First-principles data

compound, case, method, remark, result
the aqueous cleavage of the Si-N bond of Si(CH2SiH3)(OH)2-NHSiH3 (a cluster model of SiCN) by HF2⁻ with NH4⁺, "3 further explicit waters, etchant at 1 mol/L, its parts already together, associative path", ωB97M-V/SMD//B3LYP-D4, this method missed its lab check; the change with temperature is unreliable; ωB97M-V's Si-N barriers are far below those from measured etch rates, "Gibbs energy barrier at 80 °C (largest rise from the reactants or any minimum reached first) 69.3 kJ/mol; log10 of the Eyring rate per bond in s⁻¹ (80 °C, 1 mol/L of preassociated etchant) 2.6"
"aqueous cleavage of the In-O bond of In(OH)2(H2O)-OZn(OH)(H2O)2 (a cluster model of an oxide of In, Ga, Zn or Sn, such as IGZO or ITO) by oxalic acid", "with 3 extra explicit water molecules and 1 M etchant, route where the new group first attaches to the metal", ωB97M-V/SMD//B3LYP-D4, "this method missed its lab check; the change with temperature is unreliable; the metal has fewer neighbors than in many solids, so may react far more easily than its film; the metal may hold too few waters; ωB97M-V's barriers on metals are below measured ones; forms with a further bridge, which can be much lower, were left out", "Gibbs energy barrier at 80 °C (largest rise from the reactants or any minimum reached first) 51.4 kJ/mol; log10 of the Eyring rate per bond in s⁻¹ (80 °C, 1 mol/L of etchant) 5.3"